Calculated properties

amorphous In-Ga-Zn oxide (In:Ga:Zn = 2:3:1), O atom (neighbours Ga at 1.83 Å (which has 4 O), Zn at 1.95 Å (4 O), Zn at 1.98 Å (4 O); 2.85 Å from the defect) at an O vacancy holding one H (charge -1; as H on metal; the missing O was bonded to 1 In, 2 Ga and 1 Zn; nearest metals Zn at 1.5 Å, Ga at 1.8 Å, Ga at 2.1 Å, Zn at 2.6 Å and In at 3.6 Å)
functional: HSE06 on r2SCAN geometries
remark: such values missed their lab check; a learned potential made the glass; metals trap two of the electrons, and in HSE06 such forms are almost never as stable as charge +1
C_Q (e²qQ/h) of ¹⁷O: 5.49 MHz
quadrupole asymmetry parameter η: 0.20

amorphous Ga2O3 (a-Ga2O3), O atom (bonded to 4 Ga; 3.65 Å from the defect) at an O vacancy (charge +2; the missing O was bonded to 3 Ga; nearest metals Ga at 2.1 Å, Ga at 2.4 Å, Ga at 3.0 Å, Ga at 3.2 Å and Ga at 3.5 Å)
functional: HSE06 on r2SCAN geometries
remark: such values missed their lab check; a learned potential made the glass; the structure isn't a minimum in HSE06; includes a lasting rearrangement of the glass
C_Q (e²qQ/h) of ¹⁷O: 2.13 MHz

a-InGaZnO (In:Ga:Zn = 4:2:3), O atom (bonded to 1 In, 2 Ga and 1 Zn; 3.39 Å from the defect) at an O vacancy holding one H (charge -1; as H on metal; the missing O was bonded to 2 In and 1 Ga; nearest metals In at 1.9 Å, In at 2.1 Å, Ga at 2.9 Å, In at 3.1 Å and Ga at 3.2 Å)
functional: DFT-r2SCAN
remark: such values missed their lab check; a learned potential made the glass; it may ionize in a larger cell; metals trap two of the electrons, and in HSE06 such forms are almost never as stable as charge +1; includes a lasting rearrangement of the glass
C_Q (e²qQ/h) of ¹⁷O: 1.82 MHz
quadrupole asymmetry parameter η: 0.77

amorphous phase of InGaZnO4 (270 K/ps quench), O atom (bonded to 1 Ga and 2 Zn at 1.84 to 1.92 Å), no defects, quench #2
functional: LAK on r2SCAN geometries
remark: such values missed their lab check; a learned potential made the glass
C_Q (e²qQ/h) of ¹⁷O: 4.71 MHz

amorphous In-Ga mixed oxide with a molar In-to-Ga ratio of 2:1, O atom (bonded to 1 In and 3 Ga at 1.95 to 2.27 Å), no defects, quench #2
functional: DFT-r2SCAN
remark: such values missed their lab check; a learned potential made the glass
C_Q (e²qQ/h) of ¹⁷O: -2.47 MHz
quadrupole asymmetry parameter η: 0.85

amorphous Ga-Zn mixed oxide with a molar Ga-to-Zn ratio of 1:2, O atom (bonded to 1 Ga and 2 Zn at 1.82 to 1.94 Å), no defects, quench #1
functional: r2SCAN with semicore states
remark: such values missed their lab check; a learned potential made the glass; the sign means little, as η is near 1
C_Q (e²qQ/h) of ¹⁷O: -4.92 MHz

amorphous In-Zn mixed oxide with a molar In-to-Zn ratio of 1:2, O atom (bonded to 2 In and 1 Zn; 2.57 Å from the defect) at an O vacancy (charge 0; the missing O was bonded to 3 In and 1 Zn; nearest metals In at 1.2 Å, Zn at 2.1 Å, In at 2.3 Å, In at 3.1 Å and In at 3.2 Å)
functional: LAK on r2SCAN geometries
remark: such values missed their lab check; a learned potential made the glass; the structure isn't a minimum in HSE06; the sign means little, as η is near 1
C_Q (e²qQ/h) of ¹⁷O: 3.70 MHz

a-InGaZnO (In:Ga:Zn = 3:1:1), O atom (neighbours Ga at 1.91 Å (which has 5 O), Zn at 1.98 Å (4 O), Zn at 2.06 Å (5 O), In at 2.08 Å (6 O); 3.38 Å from the defect) at an O vacancy (charge 0; the missing O was bonded to 2 In and 1 Zn; nearest metals In at 1.7 Å, Zn at 1.8 Å, In at 1.9 Å, In at 3.3 Å and Zn at 3.3 Å)
functional: LAK on r2SCAN geometries
remark: such values missed their lab check; a learned potential made the glass; it may ionize in a larger cell; includes a lasting rearrangement of the glass
C_Q (e²qQ/h) of ¹⁷O: 0.90 MHz
quadrupole asymmetry parameter η: 0.46